When MnSiF6 (R-3) is calculated with PBE+U, the density ρ is 3.09 g/cm3.
We ran r2SCAN+U on MnMoO(PO4) (C2/c) and found that its density ρ is 4.43 g/cm3.